First-principles data

| Crystal | Symmetry | Functional | Remark | Result |
|---|---|---|---|---|
| NiYBN | P4/nmm, tetragonal | r²SCAN | - | Vzz(N) -1.03 ×10²¹ V/m²; electric field gradient asymmetry η at the nitrogen nucleus 0.00; magnitude of the N quadrupole coupling constant 0.510 MHz; position of the highest-frequency peak in the nitrogen NQR spectrum 0.383 MHz |
| La3ScSb5 | P63/mcm | r2SCAN+rVV10 | - | interband ε2 at 3 eV 15; interband ε2 at 5 eV 10 |
| MnLa₃Si₂ | Pnma, orthorhombic | r²SCAN | - | mean Bader atomic volume of lanthanum 26.3 Å^3; mean Bader atomic volume of manganese 19.5 Å^3; mean Bader atomic volume of silicon 32.1 Å^3 |
| RuW₈ | I4/mmm, tetragonal | r²SCAN | - | mean atomic volume 15.7 A^3/atom |
| Ta₆CN₂ | P3̄1m, trigonal | r²SCAN | metallic, and in good metals electrons carry most of the heat | Wiedemann–Franz estimate of κe at room temperature 27 W/(m K); Pugh's ratio B/G 2.12; vl 5.58 km/s; transverse elastic wave velocity vt 3.00 km/s; average speed of sound 3.35 km/s; Debye temperature 420 K; glass limit of κ_lat 1.1 W/(m K) |
| CdBaSiSe₄ | Ama2, orthorhombic | r2SCAN+rVV10 shifted to the HSE06 gap | - | n∞ 2.34; ε∞ 5.47; refractive index at a wavelength of 589 nm 2.46; long-wavelength birefringence 0.130; Δn(589 nm) 0.157; νd 14 |
| ZrS₂IBr | P1̄, triclinic | r2SCAN+rVV10 | - | magnitude of the I quadrupole coupling constant 456 MHz; position of the highest-frequency peak in the iodine NQR spectrum 129 MHz; Vzz(Br) -15.0 ×10²¹ V/m²; electric field gradient asymmetry η at the bromine nucleus 0.95; magnitude of the Br quadrupole coupling constant 112 MHz; position of the highest-frequency peak in the bromine NQR spectrum 63.7 MHz |
| Bi₅Y₃O₁₂ | I4̄3m, cubic | r²SCAN | - | density of states effective mass for electrons 6.8 m_e; effective density of states in the conduction band at room temperature 4.4e+20 per cm³; energy separation to the next conduction band 0.06 eV; hole mass 3.8 m_e; hole DOS effective mass 7.6 m_e; effective density of states for holes at room temperature 5.2e+20 per cm³ |